Simulation summary

We ran TM on Pb2ScBiO6 (Fm-3m) and found that its mean atomic volume is 14.3 A^3/atom. When MgPd5Al4 (P4/mmm) (-1% biaxial strain in the (100) plane) is calculated with OFR2, the mean atomic volume is 14.3 A^3/atom. When ε1-Cu<sub>3</sub>Ge (Pmmn) (-1% strain applied along the [100] axis) is calculated with r²SCAN, the mean atomic volume is 12.3 A^3/atom. We ran PET-MAD-S 1.6 (machine-learned potential) on rhombohedral Ta<sub>2</sub>Nb<sub>2</sub>SiC<sub>2</sub> (R3m) (R3m ordering, 43% unlike pairs) and found that its mean atomic volume is 13.9 A^3/atom. We ran PET-OMat-S (machine-learned potential) on Hf4Si5Ge3 (Cm) and found that its mean atomic volume is 17.0 A^3/atom. When orthorhombic ScTiNO<sub>2</sub> (Imma) is calculated with PBEsol, the mean atomic volume is 10.6 A^3/atom. When monoclinic Ni<sub>5</sub>AgCu<sub>4</sub>Sn<sub>2</sub> (Cm) is calculated with MACE-MPA-0 (machine-learned potential), the mean atomic volume is 13.4 A^3/atom. We ran PET-OMat-S+D3(BJ) (machine-learned potential) on monoclinic SbGa<sub>3</sub>Se<sub>6</sub> (P2<sub>1</sub>/m) and found that its mean atomic volume is 24.3 A^3/atom. When hexagonal CeNiSi (P6<sub>3</sub>/mmc) is calculated with PBEsol, the mean atomic volume is 18.0 A^3/atom. We ran r2SCAN+D3(BJ) on 1T-NbS<sub>2</sub> (+2.4% strain applied along the [1-100] axis) and found that its mean atomic volume is 19.4 A^3/atom. When Lu2AlNbO7 (Cm) (+1.6% biaxial strain in the (001) plane) is calculated with r²SCAN, the mean atomic volume is 14.4 A^3/atom. When orthorhombic CaSnBi<sub>2</sub>O<sub>8</sub> (Cmmm) is calculated with r²SCAN, the mean atomic volume is 13.7 A^3/atom.